First-principles data

Ti8RhLa7Sb8O48 (P312) | r2SCANh | V/N 13.0 Å^3/atom
AgCu2Y6 (Immm) | DFT-r2SCAN | V/N 25.9 Å^3/atom